Al1 B1 Ga2 N4 (#156) | HSE | enthalpy of formation -0.69 eV per atom
Nb2AsP (Pmc21) | GGA-PBEsol | enthalpy of formation -0.80 eV per atom